1. ZrMgTeO6 [No. 149]: HSE06 theoretical Eg (direct) 4.354 eV
2. Ag2SrBaS2Se [No. 8], at 1 gigapascals: SCAN theoretical Eg (direct) 1.366 eV
3. Sc3Ag2LiO6 [No. 12]: mTASK theoretical Eg (direct) 3.875 eV
4. indium gallium zinc oxide [No. 160], under biaxial strain of -3% in the (0001) plane, other dimensions fixed: r2SCAN theoretical Eg (direct) 1.905 eV [lab value: unstrained InGaZnO4 (R-3m): band gap 3.5 eV (single crystal)]